Simulation summary

According to DFT-r2SCAN, a Ga atom (neighbours O at 1.86, 1.91 and 1.92 Å; nearest metal Ga at 2.92 Å; 2.04 Å from the defect) with the most spin in its sphere at an O vacancy holding one H (charge 0; as H on metal; the missing O was bonded to 2 Ga and 1 Zn; nearest metals Ga at 1.8 Å, Ga at 2.0 Å, Zn at 2.4 Å, Ga at 3.6 Å and Ga at 3.6 Å) in amorphous ternary oxide containing gallium and zinc in a mole ratio of 2 to 1 (remark: a learned potential made the glass; it may ionize in a larger cell; this form is never the stable one in HSE06) has a net s spin on the atom (in its PAW sphere) of 0.199 electrons, a net p spin on the atom (in its PAW sphere) of 0.115 electrons and a net d spin on the atom (in its PAW sphere) of -0.002 electrons.
According to HSE06 on r2SCAN geometries, a Zn atom (neighbours O at 1.95, 1.98, 2.04 and 2.10 Å; nearest metal Zn at 2.85 Å; 3.1 Å from the defect) at an O vacancy with one H 4.7 Å away (charge 0; as H on metal; the missing O was bonded to 1 In and 2 Zn; the metals nearest to the vacant site are In at 1.6 Å, Zn at 2.2 Å, Zn at 2.4 Å, Zn at 3.1 Å and Ga at 3.4 Å) in a-In–Ga–Zn–O with cation ratio In:Ga:Zn = 1:1:2 (remark: a learned potential made the glass; it may ionize in a larger cell; this form is never the stable one in HSE06) has a net s spin on the atom (in its PAW sphere) of 0.001 electrons, a net p spin on the atom (in its PAW sphere) of 0.000 electrons and a net d spin on the atom (in its PAW sphere) of 0.000 electrons.
According to HSE06 on r2SCAN geometries, an In atom (neighbours O at 2.11, 2.12, 2.15, 2.16 and 2.21 Å; nearest metal Ga at 3.00 Å; 5.48 Å from the defect) at an O vacancy holding one H (charge 0; as H on metal; the missing O was bonded to 2 In and 1 Zn; nearest metals In at 1.6 Å, Zn at 2.4 Å, In at 2.4 Å, Ga at 3.0 Å and In at 3.7 Å) in reduced-density amorphous InGaZnO4 (ρ = 4.75 g cm⁻³) (remark: a learned potential made the glass; it may ionize in a larger cell; this form is never the stable one in HSE06) has a net s spin on the atom (in its PAW sphere) of 0.005 electrons, a net p spin on the atom (in its PAW sphere) of 0.002 electrons and a net d spin on the atom (in its PAW sphere) of 0.001 electrons.
At the DFT-r2SCAN level, a Zn atom (neighbours O at 2.01, 2.02, 2.03 and 2.07 Å; nearest metal Ga at 2.73 Å; 2.53 Å from the defect) at an O vacancy holding one H (charge 0; as H on metal; the missing O was bonded to 2 Ga and 1 Zn; nearest metals Ga at 1.7 Å, Ga at 1.9 Å, Zn at 2.6 Å, Ga at 3.0 Å and Ga at 3.2 Å) in a-In–Ga–Zn–O with cation ratio In:Ga:Zn = 1:2:1 (remark: a learned potential made the glass; it may ionize in a larger cell; this form is never the stable one in HSE06) shows a net s spin on the atom (in its PAW sphere) of 0.019 electrons, a net p spin on the atom (in its PAW sphere) of 0.020 electrons and a net d spin on the atom (in its PAW sphere) of 0.018 electrons.
According to DFT-r2SCAN, an In atom (neighbours O at 2.14, 2.14, 2.15, 2.21 and 2.29 Å; nearest metal Ga at 3.20 Å; 3.0 Å from the defect) at an O vacancy holding one H (charge 0; as H on metal; the missing O was bonded to 1 In and 2 Ga; nearest metals Ga at 1.7 Å, In at 2.1 Å, Ga at 2.4 Å, In at 3.0 Å and Ga at 3.6 Å) in amorphous ternary oxide containing indium and gallium in a mole ratio of 1 to 2 (remark: a learned potential made the glass; it may ionize in a larger cell; this form is never the stable one in HSE06) has a net s spin on the atom (in its PAW sphere) of 0.023 electrons, a net p spin on the atom (in its PAW sphere) of 0.012 electrons and a net d spin on the atom (in its PAW sphere) of 0.005 electrons.
According to LAK on r2SCAN geometries, an H atom (neighbours Ga at 1.76 Å (which has 4 O), In at 1.84 Å (5 O); nearest O at 2.30 and 2.33 Å) at an O vacancy with one H 3.4 Å away (charge 0; as H on metal; the missing O was bonded to 2 In and 2 Ga; the metals nearest to the vacant site are Ga at 1.9 Å, In at 2.0 Å, Zn at 2.2 Å, Ga at 2.9 Å and Zn at 3.7 Å) in a-In–Ga–Zn–O with cation ratio In:Ga:Zn = 3:2:1 (remark: a learned potential made the glass; this form is never the stable one in HSE06) has a net s spin on the atom (in its PAW sphere) of 0.006 electrons.
According to DFT-r2SCAN, a Ga atom (neighbours O at 1.79, 1.87 and 1.94 Å; nearest metal Ga at 3.01 Å; 1.7 Å from the defect) at an O vacancy (charge +1; the missing O was bonded to 3 Ga; nearest metals Ga at 1.5 Å, Ga at 1.7 Å, Ga at 3.0 Å, Ga at 3.2 Å and Ga at 3.6 Å) in amorphous ternary oxide containing gallium and zinc in a mole ratio of 5 to 1 (remark: a learned potential made the glass; this form is never the stable one in HSE06) has a net s spin on the atom (in its PAW sphere) of 0.041 electrons, a net p spin on the atom (in its PAW sphere) of 0.064 electrons and a net d spin on the atom (in its PAW sphere) of 0.017 electrons.
At the DFT-r2SCAN level, a Ga atom (neighbours O at 1.80, 1.81, 1.87 and 1.94 Å; nearest metal Zn at 3.11 Å; 3.86 Å from the defect) at an O vacancy holding one H (charge 0; as H on metal; the missing O was bonded to 2 Ga and 2 Zn; nearest metals Ga at 1.7 Å, Ga at 1.9 Å, Zn at 2.2 Å, Zn at 2.4 Å and Zn at 3.5 Å) in amorphous ternary oxide containing gallium and zinc in a mole ratio of 1 to 1 (remark: a learned potential made the glass; this form is never the stable one in HSE06) shows a net s spin on the atom (in its PAW sphere) of 0.004 electrons, a net p spin on the atom (in its PAW sphere) of 0.004 electrons and a net d spin on the atom (in its PAW sphere) of 0.001 electrons.